crystal  symmetry  case  theory  remark  result
HF-induced Si–H bond rupture in Si(OH)2F-H in aqueous media  -  3 additional explicit water molecules, 1 M etchant, associative mechanism  ωB97M-V/C-PCM//B3LYP-D4  this method missed its lab check; the change with temperature is unreliable  log10(k_Eyring/s⁻¹) per bond at 80 °C with 1 mol/L etchant 0.2
W(110) (clean surface)  -  reaction HBpin → C6H12BO2* + H* (by C-H scission; HBpin = pinacolborane), 10 Pa gas pressure, 1.13 nm² cell  transition-state theory on rev-vdW-DF2//r2SCAN+rVV10  this method missed its lab check on sticking probabilities; with estimated vibrations  log10 of the first-order rate constant for reaction of the adsorbed species, in s⁻¹, at 250 °C 8.6
borophosphosilicate glass with three B and two P to 14 Si (modelled as Si28B6P4O75)  -  reaction Si-O + NH3 → Si-NH2 + H-O of one molecule with one Si-O bond, at one 1.64 Å bond picked as typical, with the attacked Si bonded to 4 O, and the leaving O to 2 Si at an angle of 128° to the bond  transition-state theory on r2SCAN+rVV10  not checked against measurements; the glass is a bond-switching model; other bonds change too; includes the molecule's move from another atom, where it may react more easily; rough, as the saddle's unstable mode wasn't resolved; no tunnelling or back reaction  lg A at 25 °C (prefactor A in s⁻¹, incl. ZPVE contribution) 15.0; log10 of the rate constant in s⁻¹ from the pre-reaction complex at 400 °C -6.1; lg A at 400 °C (prefactor A in s⁻¹, incl. ZPVE contribution) 13.8; log10 of the rate constant in s⁻¹ from the pre-reaction complex at 900 °C 2.0; lg A at 900 °C (prefactor A in s⁻¹, incl. ZPVE contribution) 13.4
m-ZrO2(010) with TiN(001) top and bottom electrodes and 5.5 additional O atoms per nm²  -  Zr atom (bonded to 8 O at 2.08 to 2.51 Å; 2.1 Å from the defect's centre; 3.1 Å into the monoclinic ZrO2(010) from the electrode's outer plane) at an O vacancy (2.0 Å into the monoclinic ZrO2(010) from the electrode's outer plane) in a stack  LAK ΔSCF on r2SCAN geometries  atoms' shifts narrowly missed their lab check; one small model of the interface; includes a wider rearrangement of the stack; atoms move off their sites; the defect has rebonded away from its first site; a final state screened by an electron from the metal, up to 1 eV under the poorly screened one; the oxide's binding energies are probably too high  Zr 3d binding energy relative to gas-phase ZrF4 (solid referenced to the Fermi level, gas to the vacuum level) -8.76 eV
gas-phase reaction Si(CH3)3(N(CH3)2) + Si(OH)3(Si(OH)3) → Si(CH3)3(Si(OH)3) + Si(OH)3(N(CH3)2)  -  second reactant: a molecular model of an oxygen vacancy, which is an Si-Si bond; surface modeled: silica  transition-state theory with Eckart tunneling on PBE0-D3(BJ)//ωB97X-D3(BJ)  not checked against measurements; part of the path wasn't followed, so the barrier may be higher  log10 k at 100 °C (high-pressure limit, k in cm³ molecule⁻¹ s⁻¹) -33.5; log10 k at 200 °C (high-pressure limit, k in cm³ molecule⁻¹ s⁻¹) -30.3; log10 k at 300 °C (high-pressure limit, k in cm³ molecule⁻¹ s⁻¹) -28.2; log10 k at 400 °C (high-pressure limit, k in cm³ molecule⁻¹ s⁻¹) -26.7
a-InGaZnO4 (cooling rate 270 K/ps)  -  O atom (of a hydroxyl; neighbours Ga at 1.91 Å (which has 3 O), In at 2.31 Å (6 O), In at 2.44 Å (5 O); H at 1.016 Å; 1.02 Å from the defect) at interstitial H (charge -1; as a hydroxyl; nearest metals Ga at 2.3 Å, Ga at 2.6 Å, In at 2.9 Å, Ga at 2.9 Å and Zn at 3.0 Å)  r2SCAN  such values missed their lab check; a learned potential made the glass; metals trap two of the electrons, and in HSE06 such forms are almost never as stable as charge +1; includes a lasting rearrangement of the glass  ¹⁷O C_Q 4.89 MHz; quadrupolar asymmetry parameter ηQ 0.64
gas-phase reaction AlMe2(NHEt) → AlHMe2 + HN=CHMe  -  -  transition-state theory on PBE0-D3(BJ)  not checked against measurements; the saddle lies below the separated products  lg(k∞/s⁻¹) at T = 200 °C -3.1; lg(k∞/s⁻¹) at T = 300 °C -0.3; lg(k∞/s⁻¹) at T = 400 °C 1.7
molybdenum interstitial in hydrogenated silicon nitride glass (SiN:H), 20 at.% hydrogen  -  charge state +1, averaged over cells  r2SCAN  the glass is a bond-switching model; an electronic state is unsure; a saddle is unconfirmed  Q_Bader(Mo) at the saddle point of the migration path 1.07 e; transition-state total magnetic moment for migration 3.5 Bohr magnetons; nearest-neighbor distance of Mo at the transition state of migration 1.86 Å; distortion energy of the amorphous matrix at the saddle point for migration 3.41 eV
isolated neutral Li–Zn atom pair  -  energetically lowest electronic state obtained  scalar-relativistic r2SCAN  -  energy separation of the two lowest-lying electronic configurations found at an internuclear distance of 1.3 Å 0.81 eV; energy separation of the two lowest-lying electronic configurations found at an internuclear distance of 1.4 Å 0.67 eV; energy separation of the two lowest-lying electronic configurations found at an internuclear distance of 1.5 Å 0.53 eV; energy separation of the two lowest-lying electronic configurations found at an internuclear distance of 1.6 Å 0.38 eV; energy separation of the two lowest-lying electronic configurations found at an internuclear distance of 1.8 Å 0.08 eV; energy separation of the two lowest-lying electronic configurations found at an internuclear distance of 2 Å 0.20 eV
gaseous AlBr2⁻  -  anion of: aluminium dibromide  ωB97M-V//ωB97X-D3(BJ)  -  2S+1 (ground state) 1
niobium diboride  P6/mmm  ruthenium incorporated on the niobium sublattice (Ru_{Nb})  PBEsol on r2SCAN geometries  not checked against measurements  E_sol(Ru), μ_Ru = E_bulk(Ru), μ_Nb = E_bulk(Nb) 2.60 eV
pristine (010) facet of Pnma NiSi (smallest lattice constant b)  -  F atom (bonded to Si of the surface) of reacted HF (split into F (on Si) and H (on Si)), areal coverage of 0.89 per square nanometer  RPBE ΔSCF on r2SCAN+rVV10 geometries  not checked against measurements; the thin slab distorts; the surface is metastable, as it has a lower form; other products may be lower  F 1s XPS chemical shift referenced to F bonded to H in the free HF molecule after addition of the adsorbate-free surface's work function -4.77 eV
diamond cubic elemental silicon  Fd-3m  antimony on a lattice site complexed with interstitial hydrogen (Sb_{Si}–H_{i}), ground-state structure at each charge state q  DD-r2SCAN  the pair may not be bound  ε(2+/0) − Ev 0.02 eV; pressure coefficient of the energy separation from the VBM up to the (+2/0) level -23 meV/GPa; pressure derivative of the (+2/0) level depth below the conduction-band minimum 6 meV/GPa
α-Al2O3  R-3c  Hf on Al's site, in the growth that favours it most, with chemical potentials relative to the elements of -0.85 eV for Hf and -0.35 eV for Al  r2SCAN with HSE06 band edges  the defect may not keep this charge in a larger cell; an unsure finite-size correction; not checked against measurements  defect formation energy at the valence band maximum (q = -4) 36.73 eV
vacant O site in amorphous In–Ga–Zn oxide (In:Ga:Zn = 3:2:1)  -  174-atom model no. 7  HSE06 (relaxed in HSE06) + transition-state theory with r2SCAN prefactors  a learned potential made the glass; not checked against measurements  common logarithm of the defect's diffusion coefficient in cm² s⁻¹, charge state +2, 100 °C -16.1; common logarithm of the defect's diffusion coefficient in cm² s⁻¹, charge state +2, 200 °C -13.1; common logarithm of the defect's diffusion coefficient in cm² s⁻¹, charge state +2, 300 °C -11.1; common logarithm of the defect's diffusion coefficient in cm² s⁻¹, charge state +2, 400 °C -9.7
the (11-25)[1-100] symmetric tilt grain boundary in hcp Ti  -  -  r2SCAN  this method missed its lab check; a lower structure may exist; may depend on the cell's size  grain-boundary energy γGB 0.673 J m⁻²; interface excess volume per area 0.08 Å
H-terminated 4H-SiC(0001) (one H per surface Si atom)  -  band of the Si-H stretch of SiH bonded to three C (4 modes per cell) at the reacting site after the step Si-H* + MoO2Cl2 → Si-MoO2Cl* + HCl, cell area 1.0 nm²  rev-vdW-DF2  not checked against measurements; the product may have lower forms  IIR per cell (E ⊥ surface) 22 km/mol
*SiHF3 → *SiF3 + *H on the Co/Si-terminated CoSi(100) facet  -  -  RPBE//rev-vdW-DF2  not checked against measurements  reaction energy for separately adsorbed reactants and products -0.04 eV
atomic H adsorbed on Ru(0001) precovered with 1.3 dmpd per nm²  -  1.59 nm² cell, dmpd: 2,4-dimethylpentadienyl  r2SCAN+rVV10//rev-vdW-DF2  the same calculation in rev-vdW-DF2 missed its lab check on clean surfaces  formation energy E_f with respect to gaseous H2 -0.67 eV
amorphous Si3N4 with 4.3 NH2 and 4.3 NH per nm²  -  reaction N-H* + SiMe2Cl2 → N-SiMe2Cl* + HCl (SiMe2Cl2 = dichlorodimethylsilane), 1.16 nm² cell, gas at 10 Pa  transition-state theory on HSE06-D3(BJ)//r2SCAN+rVV10  not checked against measurements; its edge-sharing tetrahedra may be unusually reactive; one patch of a glass that a learned potential made; other bonds change too; the adsorbed by-product has given its proton to another atom; the slab has a lower form  Arrhenius desorption energy E_des of the gaseous product, T = 250 °C 0.97 eV; common logarithm of k_des in s⁻¹ for the volatile product at 250 °C 6.6
aluminium antimonide  F-43m  interstitial helium at an intrinsic stacking fault on the (111) plane, defect charge 0, most favorable bulk site taken as zero  HSE06 on r2SCAN geometries (VASP)  not checked against measurements  site energy E_site for a position adjacent to 3 Al and 3 Sb, offset 2.0 Å from the middle of the fault toward the anion-polar face -0.119 eV
adsorbed W(CO)6 on alpha-cristobalite SiO2(101), 4.9 single SiOH/nm²  -  molecularly adsorbed at 0.61 per nm²  r2SCAN+rVV10  -  E_def(surface) 0.02 eV; distortion energy of the adsorbate, E_dist,ads 0.01 eV; interaction term of the adsorption energy, with adsorbate and surface in their deformed geometries -0.60 eV; ΔEc,nl on adsorption (nonlocal dispersion term) -0.37 eV
isolated neutral H–Hg atom pair  -  lowest electronic state found, unrestricted calculation  scalar-relativistic r2SCAN  -  number of spin-up minus spin-down electrons with the atoms 0.3 Å apart 1; number of spin-up minus spin-down electrons with the atoms 0.35 Å apart 1; number of spin-up minus spin-down electrons with the atoms 0.4 Å apart 1; number of spin-up minus spin-down electrons with the atoms 0.45 Å apart 1; number of spin-up minus spin-down electrons with the atoms 0.5 Å apart 1; number of spin-up minus spin-down electrons with the atoms 0.6 Å apart 1
amorphous phase of La2Si2O7  -  reaction Si-O + H2O → Si-OH + H-O of one molecule with one Si-O bond, single site picked for low TS energy, d(Si–O) = 1.59 Å, attacked Si coordination 4 O, leaving O coordination 1 Si + 2 La, angles to the bond at that O = 105°, 141°  PBE0-D3(BJ) on r2SCAN+rVV10 geometries  a learned potential made the glass  calculated Eg(Γ) before the molecule arrives 6.96 eV; calculated Γ-point band gap of the supercell in the pre-reaction complex 6.91 eV